Crystal	Space group	Method	As–neighbour distance averaged over the 4 closest atoms [angstrom]
ordered In0.5Ga0.25Al0.25As	Cm	PBEsol	2.545
ordered In0.5Ga0.25Al0.25Sb0.5As0.5	Pmm2	PBEsol	2.585